Simulation summary

LAK on r²SCAN geometries predicts that α-Ga2O3 (R-3c) containing 2.6×10²¹ cm⁻³ substitutional Zr on Ga sites (6.25% site fraction) (periodically doped with neutral impurities, r2SCAN cell parameters from before doping, excluding SOC) (remark: not checked against measurements; dopant states pin the Fermi level, so the carrier count is an estimate) has a shift of the valence band edge on doping (aligned at the host's cores) of -0.130 eV, a spectral weight kept by the valence band edge of 92 %, a share of the valence band edge on Zr of 0.2 %, a shift of the conduction band edge on doping (aligned at the host's cores) of 0.146 eV, a spectral weight kept by the conduction band edge of 93 % and a share of the conduction band edge on Zr of 0.9 %.
TASK on r²SCAN geometries predicts that Ge-substituted InSb (F-43m, 6.25% Ge occupancy on the In site, 9.0×10²⁰ cm⁻³) (non-SOC calculation, ordered array of charge-neutral dopants, undoped r2SCAN+rVV10 cell parameters) (remark: not checked against measurements) has a shift of the valence band edge on doping (aligned at the host's cores) of -0.062 eV, a spectral weight kept by the valence band edge of 98 %, a share of the valence band edge on Ge of 0.7 %, a shift of the conduction band edge on doping (aligned at the host's cores) of -0.375 eV, a spectral weight kept by the conduction band edge of 85 % and a share of the conduction band edge on Ge of 7.4 %.
HSE06 on r²SCAN geometries predicts that B-doped Si3Ge (P-4m2, 1.04% of Si sites substituted, 3.8×10²⁰ cm⁻³) (ordered alloy, neutral-dopant supercell, site adjacent to 4 Si atoms, cell held at the pristine r2SCAN lattice, -42m point symmetry at the site, spin-orbit coupling omitted) (remark: not checked against measurements; another form is close in energy, and other methods may prefer it) has a shift of the valence band edge on doping (aligned at the host's cores) of 0.066 eV, a spectral weight kept by the valence band edge of 99 %, a share of the valence band edge on B of 1.1 %, a shift of the conduction band edge on doping (aligned at the host's cores) of 0.015 eV, a spectral weight kept by the conduction band edge of 100 % and a share of the conduction band edge on B of 0.0 %.
TASK on r²SCAN geometries predicts that heavily bromine-doped In2O3 (Ia-3) with 4.17% oxygen-site substitution (1.9×10²¹ cm⁻³) (periodically doped with neutral impurities, r2SCAN cell parameters from before doping, excluding SOC) (remark: not checked against measurements) has a shift of the valence band edge on doping (aligned at the host's cores) of -0.049 eV, a spectral weight kept by the valence band edge of 92 %, a share of the valence band edge on Br of 2.0 %, a shift of the conduction band edge on doping (aligned at the host's cores) of -0.107 eV, a spectral weight kept by the conduction band edge of 95 % and a share of the conduction band edge on Br of 1.8 %.
LAK on r²SCAN geometries gives F-43m GaAs with [Pb_Ga] = 1.4×10²¹ cm⁻³ (6.25% of Ga sites) (periodically doped with neutral impurities, r2SCAN cell parameters from before doping, excluding SOC) (remark: not checked against measurements; its carriers are neither clearly free nor bound) a shift of the valence band edge on doping (aligned at the host's cores) of 0.011 eV, a spectral weight kept by the valence band edge of 96 %, a share of the valence band edge on Pb of 2.6 % and a spin splitting of the valence band edge (minority minus majority) of 0.036 eV.
HSE06 on r²SCAN+rVV10 geometries predicts that Ta-doped 2H-MoS2 (P63/mmc) with 3.12% of Mo sites substituted (5.8×10²⁰ cm⁻³) (layered bulk, neutral dopants in a periodic supercell, undoped r2SCAN+rVV10 lattice parameters, without SOC) (remark: not checked against measurements) has a shift of the valence band edge on doping (aligned at the host's cores) of 0.117 eV, a spectral weight kept by the valence band edge of 96 %, a share of the valence band edge on Ta of 2.3 %, a shift of the conduction band edge on doping (aligned at the host's cores) of 0.028 eV, a spectral weight kept by the conduction band edge of 97 % and a share of the conduction band edge on Ta of 0.3 %.
TASK on r²SCAN+rVV10 geometries predicts that O-doped 2H-WSe2 (P63/mmc) with 2.08% of Se sites substituted (6.7×10²⁰ cm⁻³) (layered bulk, neutral dopants in a periodic supercell, undoped r2SCAN+rVV10 lattice parameters, without SOC) (remark: not checked against measurements) has a shift of the valence band edge on doping (aligned at the host's cores) of 0.043 eV, a spectral weight kept by the valence band edge of 97 % and a share of the valence band edge on O of 1.3 %.
TASK on r²SCAN geometries gives Se-substituted BP (F-43m, 1.56% Se occupancy on the P site, 6.7×10²⁰ cm⁻³) (periodically doped with neutral impurities, r2SCAN cell parameters from before doping, excluding SOC) (remark: not checked against measurements) a shift of the valence band edge on doping (aligned at the host's cores) of -0.038 eV, a spectral weight kept by the valence band edge of 99 %, a share of the valence band edge on Se of 0.6 %, a shift of the conduction band edge on doping (aligned at the host's cores) of -0.056 eV, a spectral weight kept by the conduction band edge of 99 % and a share of the conduction band edge on Se of 2.0 %.
TASK on r²SCAN geometries predicts that Sc-substituted GaAs (F-43m, 3.12% Sc occupancy on the Ga site, 6.9×10²⁰ cm⁻³) (periodically doped with neutral impurities, r2SCAN cell parameters from before doping, excluding SOC) (remark: not checked against measurements) has a shift of the valence band edge on doping (aligned at the host's cores) of -0.071 eV, a spectral weight kept by the valence band edge of 97 %, a share of the valence band edge on Sc of 3.5 %, a shift of the conduction band edge on doping (aligned at the host's cores) of 0.034 eV, a spectral weight kept by the conduction band edge of 89 % and a share of the conduction band edge on Sc of 0.0 %.
TASK on r²SCAN geometries predicts that MgZnO2 (Pmc2₁) containing 6.6×10²⁰ cm⁻³ Si dopants on Mg sites (Si occupancy of 3.12% of the Mg sites) (neutral dopants arranged periodically in an ordered alloy, fixed undoped r2SCAN cell, without spin-orbit interaction) (remark: not checked against measurements) has a shift of the valence band edge on doping (aligned at the host's cores) of -0.003 eV, a spectral weight kept by the valence band edge of 90 %, a share of the valence band edge on Si of 0.0 %, a shift of the conduction band edge on doping (aligned at the host's cores) of -0.185 eV, a spectral weight kept by the conduction band edge of 97 % and a share of the conduction band edge on Si of 0.8 %.
r2SCAN gives SiGe (F-43m) with V on 1.56% of the Ge sites (3.7×10²⁰ cm⁻³) (ordered alloy, periodic array of neutral dopants, at the undoped r2SCAN lattice, no spin-orbit coupling) (remark: not checked against measurements) a shift of the valence band edge on doping (aligned at the host's cores) of -0.030 eV, a spectral weight kept by the valence band edge of 93 %, a share of the valence band edge on V of 6.4 %, a spin splitting of the valence band edge (minority minus majority) of 0.062 eV, a shift of the conduction band edge on doping (aligned at the host's cores) of 0.031 eV and a spectral weight kept by the conduction band edge of 90 %.
HSE06 on r²SCAN geometries gives the Ia-3 phase of In2O3 with manganese incorporated at 3.12% of its indium sites (9.5×10²⁰ dopants per cm³) (periodic neutral impurity centers of point group 2, first coordination shell of 6 O, pristine r2SCAN lattice vectors, non-SOC calculation) (remark: not checked against measurements; another form is close in energy, and other methods may prefer it) a shift of the valence band edge on doping (aligned at the host's cores) of 0.026 eV, a spectral weight kept by the valence band edge of 94 %, a share of the valence band edge on Mn of 1.5 %, a spin splitting of the valence band edge (minority minus majority) of 0.005 eV, a shift of the conduction band edge on doping (aligned at the host's cores) of 0.074 eV and a spectral weight kept by the conduction band edge of 99 %.
TASK on r²SCAN geometries gives InP (F-43m) with B on 6.25% of the In sites (1.2×10²¹ cm⁻³) (periodic array of neutral dopants, at the undoped r2SCAN+rVV10 lattice, no spin-orbit coupling) (remark: not checked against measurements) a shift of the valence band edge on doping (aligned at the host's cores) of 0.001 eV, a spectral weight kept by the valence band edge of 91 %, a share of the valence band edge on B of 0.6 %, a shift of the conduction band edge on doping (aligned at the host's cores) of -0.305 eV, a spectral weight kept by the conduction band edge of 90 % and a share of the conduction band edge on B of 4.4 %.
TASK on r²SCAN geometries gives In-substituted CdTe (F-43m, 1.56% In occupancy on the Cd site, 2.3×10²⁰ cm⁻³) (non-SOC calculation, ordered array of charge-neutral dopants, undoped r2SCAN+rVV10 cell parameters) (remark: not checked against measurements; its carriers are neither clearly free nor bound) a shift of the valence band edge on doping (aligned at the host's cores) of -0.008 eV, a spectral weight kept by the valence band edge of 100 %, a share of the valence band edge on In of 0.1 % and a spin splitting of the valence band edge (minority minus majority) of 0.005 eV.
r2SCAN gives ZnO (P63mc) with Be on 1.39% of the Zn sites (5.9×10²⁰ cm⁻³) (periodic array of neutral dopants, at the undoped r2SCAN lattice, no spin-orbit coupling) (remark: not checked against measurements) a shift of the valence band edge on doping (aligned at the host's cores) of -0.024 eV, a spectral weight kept by the valence band edge of 97 %, a share of the valence band edge on Be of 0.0 %, a shift of the conduction band edge on doping (aligned at the host's cores) of 0.008 eV, a spectral weight kept by the conduction band edge of 100 % and a share of the conduction band edge on Be of 0.4 %.
TASK on r²SCAN geometries predicts that GaN (P63mc) with B on 6.25% of the Ga sites (2.7×10²¹ cm⁻³) (periodic array of neutral dopants, at the undoped r2SCAN lattice, no spin-orbit coupling) (remark: not checked against measurements) has a shift of the valence band edge on doping (aligned at the host's cores) of 0.047 eV, a spectral weight kept by the valence band edge of 94 %, a share of the valence band edge on B of 0.1 %, a shift of the conduction band edge on doping (aligned at the host's cores) of -0.126 eV, a spectral weight kept by the conduction band edge of 94 % and a share of the conduction band edge on B of 3.5 %.
HSE06 on r²SCAN geometries gives Sn-substituted AlP (F-43m, 1.56% Sn occupancy on the Al site, 3.8×10²⁰ cm⁻³) (periodically doped with neutral impurities, r2SCAN cell parameters from before doping, excluding SOC) (remark: not checked against measurements) a shift of the valence band edge on doping (aligned at the host's cores) of -0.018 eV, a spectral weight kept by the valence band edge of 99 %, a share of the valence band edge on Sn of 0.3 %, a shift of the conduction band edge on doping (aligned at the host's cores) of -0.050 eV, a spectral weight kept by the conduction band edge of 99 % and a share of the conduction band edge on Sn of 2.8 %.
TASK on r²SCAN geometries predicts that F-43m AlSb with [Zn_Al] = 1.1×10²¹ cm⁻³ (6.25% of Al sites) (non-SOC calculation, ordered array of charge-neutral dopants, undoped r2SCAN+rVV10 cell parameters) (remark: not checked against measurements) has a shift of the valence band edge on doping (aligned at the host's cores) of 0.163 eV, a spectral weight kept by the valence band edge of 95 %, a share of the valence band edge on Zn of 2.6 %, a shift of the conduction band edge on doping (aligned at the host's cores) of 0.104 eV, a spectral weight kept by the conduction band edge of 99 % and a share of the conduction band edge on Zn of 2.0 %.
r2SCAN gives BP (F-43m) with Be on 6.25% of the B sites (2.7×10²¹ cm⁻³) (periodic array of neutral dopants, at the undoped r2SCAN lattice, no spin-orbit coupling) (remark: not checked against measurements) a shift of the valence band edge on doping (aligned at the host's cores) of 0.267 eV, a spectral weight kept by the valence band edge of 93 %, a share of the valence band edge on Be of 4.6 %, a shift of the conduction band edge on doping (aligned at the host's cores) of 0.177 eV, a spectral weight kept by the conduction band edge of 97 % and a share of the conduction band edge on Be of 1.7 %.
TASK on r²SCAN geometries predicts that Pb-substituted GaAs (F-43m, 1.56% Pb occupancy on the Ga site, 3.4×10²⁰ cm⁻³) (periodically doped with neutral impurities, r2SCAN cell parameters from before doping, excluding SOC) (remark: not checked against measurements) has a shift of the valence band edge on doping (aligned at the host's cores) of 0.005 eV, a spectral weight kept by the valence band edge of 99 %, a share of the valence band edge on Pb of 0.7 % and a spin splitting of the valence band edge (minority minus majority) of 0.012 eV.
HSE06 on r²SCAN geometries gives Be-doped Ge (Fd-3m, 3.12 at.% substitutional Be, 1.4×10²¹ cm⁻³) (neutral dopants arranged periodically, fixed undoped r2SCAN cell, without spin-orbit interaction, E_c evaluated at L) (remark: not checked against measurements) a shift of the valence band edge on doping (aligned at the host's cores) of 0.260 eV, a spectral weight kept by the valence band edge of 97 %, a share of the valence band edge on Be of 3.1 %, a shift of the conduction band edge on doping (aligned at the host's cores) of 0.160 eV, a spectral weight kept by the conduction band edge of 95 % and a share of the conduction band edge on Be of 1.3 %.
LAK on r²SCAN geometries gives N-doped Si3Ge (P-4m2, 1.56% of Ge sites substituted, 1.9×10²⁰ cm⁻³) (ordered (non-random) alloy, ordered array of neutral dopants, undoped-host r2SCAN cell, site point group Cs, SOC off) (remark: not checked against measurements; another form is close in energy, and other methods may prefer it) a shift of the valence band edge on doping (aligned at the host's cores) of -0.004 eV, a spectral weight kept by the valence band edge of 92 %, a share of the valence band edge on N of 0.5 %, a spin splitting of the valence band edge (minority minus majority) of -0.011 eV, a shift of the conduction band edge on doping (aligned at the host's cores) of -0.017 eV and a spectral weight kept by the conduction band edge of 75 %.
TASK on r²SCAN geometries predicts that BAs (F-43m) with C on 3.12% of the As sites (1.1×10²¹ cm⁻³) (periodic array of neutral dopants, at the undoped r2SCAN lattice, no spin-orbit coupling) (remark: not checked against measurements) has a shift of the valence band edge on doping (aligned at the host's cores) of 0.065 eV, a spectral weight kept by the valence band edge of 97 %, a share of the valence band edge on C of 1.9 %, a shift of the conduction band edge on doping (aligned at the host's cores) of 0.064 eV, a spectral weight kept by the conduction band edge of 99 % and a share of the conduction band edge on C of 0.2 %.
LAK on r²SCAN geometries predicts that P-4m2 InAlP2 doped with 1.4×10²¹ cm⁻³ Mg (12.5% of the Al sites) (neutral dopants arranged periodically in an ordered alloy, fixed undoped r2SCAN cell, without spin-orbit interaction) (remark: not checked against measurements) has a shift of the valence band edge on doping (aligned at the host's cores) of 0.070 eV, a spectral weight kept by the valence band edge of 97 %, a share of the valence band edge on Mg of 0.5 %, a shift of the conduction band edge on doping (aligned at the host's cores) of 0.086 eV, a spectral weight kept by the conduction band edge of 98 % and a share of the conduction band edge on Mg of 0.6 %.
HSE06 on r²SCAN geometries gives Zn-doped Si3Ge (P-4m2, 2.08% of Si sites substituted, 7.5×10²⁰ cm⁻³) (ordered alloy, charge-neutral dopants repeated periodically, Si_2Ge_2-coordinated site, cell at the pristine-host r2SCAN lattice, site symmetry mm2 (C2v), spin-orbit omitted) (remark: not checked against measurements; another form is close in energy, and other methods may prefer it) a shift of the valence band edge on doping (aligned at the host's cores) of 0.315 eV, a spectral weight kept by the valence band edge of 80 %, a share of the valence band edge on Zn of 5.7 %, a shift of the conduction band edge on doping (aligned at the host's cores) of 0.080 eV, a spectral weight kept by the conduction band edge of 97 % and a share of the conduction band edge on Zn of 1.0 %.
TASK on r²SCAN+rVV10 geometries gives F-doped 2H-MoSe2 (P63/mmc) with 1% of Se sites substituted (3.2×10²⁰ cm⁻³) (bulk layered material, dopants in the neutral charge state, periodically repeated, pristine-host r2SCAN+rVV10 cell, Cs (m) point symmetry at the dopant site, without SOC) (remark: not checked against measurements; another form is close in energy, and other methods may prefer it) a shift of the valence band edge on doping (aligned at the host's cores) of -0.002 eV, a spectral weight kept by the valence band edge of 99 %, a share of the valence band edge on F of 0.1 %, a spin splitting of the valence band edge (minority minus majority) of 0.012 eV, a shift of the conduction band edge on doping (aligned at the host's cores) of -0.003 eV and a spectral weight kept by the conduction band edge of 88 %.
TASK on r²SCAN geometries predicts that As-substituted CdTe (F-43m, 1.56% As occupancy on the Te site, 2.3×10²⁰ cm⁻³) (non-SOC calculation, ordered array of charge-neutral dopants, undoped r2SCAN+rVV10 cell parameters) (remark: not checked against measurements) has a shift of the valence band edge on doping (aligned at the host's cores) of 0.060 eV, a spectral weight kept by the valence band edge of 90 %, a share of the valence band edge on As of 5.2 %, a shift of the conduction band edge on doping (aligned at the host's cores) of 0.010 eV, a spectral weight kept by the conduction band edge of 100 % and a share of the conduction band edge on As of 0.7 %.
TASK on r²SCAN geometries predicts that SiC (polytype 3C, space group F-43m, dopant O, C-site dopant occupancy 3.12%, concentration 1.5×10²¹ cm⁻³) (periodically repeated neutral impurity with 3m point symmetry, at the pure host's r2SCAN lattice constants, SOC not included) (remark: not checked against measurements; another form is close in energy, and other methods may prefer it) has a shift of the valence band edge on doping (aligned at the host's cores) of -0.138 eV, a spectral weight kept by the valence band edge of 95 %, a share of the valence band edge on O of 0.8 %, a shift of the conduction band edge on doping (aligned at the host's cores) of -0.172 eV, a spectral weight kept by the conduction band edge of 96 % and a share of the conduction band edge on O of 1.4 %.
HSE06 on r²SCAN geometries gives AlN (P63mc) at a doping level of 1.3×10²¹ cm⁻³ (2.78% substitution of Al by B) (periodically doped with neutral impurities, r2SCAN cell parameters from before doping, excluding SOC) (remark: not checked against measurements) a shift of the valence band edge on doping (aligned at the host's cores) of 0.068 eV, a spectral weight kept by the valence band edge of 98 %, a share of the valence band edge on B of 0.3 %, a shift of the conduction band edge on doping (aligned at the host's cores) of -0.057 eV, a spectral weight kept by the conduction band edge of 94 % and a share of the conduction band edge on B of 2.2 %.
HSE06 on r²SCAN geometries predicts that crystalline InGaZnO4 (R3m) at a substitutional La doping level of 1.4×10²¹/cm³ (Ga-site fraction 11.1%) (layered Ga/Zn ordering, periodically repeated neutral impurities, r2SCAN lattice of the pure host crystal, spin-orbit coupling not included) (remark: not checked against measurements) has a shift of the valence band edge on doping (aligned at the host's cores) of 0.036 eV, a spectral weight kept by the valence band edge of 91 %, a share of the valence band edge on La of 0.2 %, a shift of the conduction band edge on doping (aligned at the host's cores) of 0.146 eV, a spectral weight kept by the conduction band edge of 90 % and a share of the conduction band edge on La of 0.9 %.
LAK on r²SCAN geometries gives antimony-doped diamond (Fd-3m, 1.56% of C sites substituted, 2.8×10²¹ cm⁻³) (periodically doped with neutral impurities, r2SCAN cell parameters from before doping, excluding SOC) (remark: not checked against measurements) a shift of the valence band edge on doping (aligned at the host's cores) of 0.169 eV, a spectral weight kept by the valence band edge of 88 %, a share of the valence band edge on Sb of 8.0 %, a shift of the conduction band edge on doping (aligned at the host's cores) of -0.197 eV, a spectral weight kept by the conduction band edge of 94 % and a share of the conduction band edge on Sb of 10 %.
r2SCAN predicts that Tl-substituted InSb (F-43m, 3.12% Tl occupancy on the In site, 4.5×10²⁰ cm⁻³) (non-SOC calculation, ordered array of charge-neutral dopants, undoped r2SCAN+rVV10 cell parameters) (remark: not checked against measurements) has a shift of the valence band edge on doping (aligned at the host's cores) of 0.012 eV, a spectral weight kept by the valence band edge of 100 %, a share of the valence band edge on Tl of 0.7 %, a shift of the conduction band edge on doping (aligned at the host's cores) of -0.045 eV, a spectral weight kept by the conduction band edge of 98 % and a share of the conduction band edge on Tl of 2.5 %.